{"formula": "amorphous InGaZnO4 with 6.9 OH per nm²", "case": "F atom (in a molecule with no bond to the surface; bonded to H; accepting 2 H bonds from O, donating an H bond to O) of intact adsorbed HF, coverage 0.86 per nm²", "xc": "r2SCAN on r2SCAN+rVV10 geometries", "remark": "one small patch, and a learned potential made the glass; the surface is metastable, as it has a lower form; at best metastable, as a reacted form is lower; a bond of the surface opens", "net Bader charge of the fluorine atom in the ground state [e]": -0.82, "Bader charge on F in the core-hole state, including the charge of the hole [e]": 0.00, "extra electrons in the adsorbate's Bader volumes with the core hole relative to the ground state (overestimate of charge transfer)": 0.19}
{"formula": "clean anatase TiO2(101) surface", "case": "C atom (bonded to 2 H, C and S) of intact adsorbed EtSH, coverage 0.86 per nm²", "xc": "PBEsol ΔSCF on r2SCAN+rVV10 geometries", "remark": "not checked against measurements", "C 1s chemical shift relative to C bonded to 2 H, C and S in gas-phase ethyl mercaptan [eV]": -0.59}
{"formula": "amorphous gallium zinc oxide with an atomic Ga:Zn ratio of 1:1", "case": "O atom (bonded to 1 Ga and 2 Zn; to 2 Ga and 1 Zn without the defect; 2.36 Å from the defect) at an O vacancy (charge +2; the missing O was bonded to 2 Ga and 1 Zn; nearest metals Ga at 1.6 Å, Ga at 2.0 Å, Zn at 2.0 Å, Zn at 3.0 Å and Zn at 3.4 Å)", "xc": "DFT-r2SCAN", "remark": "such values missed their lab check; a learned potential made the glass; includes a lasting rearrangement of the glass", "C_Q(¹⁷O) [MHz]": 4.93, "electric field gradient asymmetry parameter": 0.28}
{"formula": "ZrB2", "sg": "P6/mmm", "case": "Cl migration by the interstitial mechanism, in the fastest direction, along [001], under 1 bar each of HCl and H2, as if the solution stayed dilute and no compound formed", "xc": "PBEsol + harmonic transition-state theory on rescaled r2SCAN geometries and vibrations", "remark": "not checked against measurements", "log₁₀[Φ/(atoms m⁻¹ s⁻¹)] at 100 °C": -154.4, "log₁₀[Φ/(atoms m⁻¹ s⁻¹)] at 400 °C": -77.9, "log₁₀[Φ/(atoms m⁻¹ s⁻¹)] at 800 °C": -42.4}